Calculated properties

Task: estimate the PET-OMAD-S (machine-learned potential) result for Sn3Si [#115].
Answer: atomic volume 30.6 Å^3/atom